low-density amorphous structure of InGaZnO4 at 5.53 grams per cubic centimetre, Ga atom (neighbours O at 1.83, 1.85 and 1.90 Å; nearest metal Zn at 2.87 Å; 1.69 Å from the defect) with the most spin in its sphere at an O vacancy (charge +1; the missing O was bonded to 1 In, 1 Ga and 1 Zn; nearest metals Ga at 1.7 Å, Zn at 1.9 Å, In at 2.3 Å, Ga at 2.8 Å and Ga at 3.3 Å) by HSE06 on r2SCAN geometries (remark: a learned potential made the glass; this form is never the stable one in HSE06) => l = 0 component of the spin population in the atom's PAW augmentation sphere 0.086 electrons, atomic p spin population (PAW sphere) 0.101 electrons, nd↑ − nd↓ in the atom's PAW sphere 0.012 electrons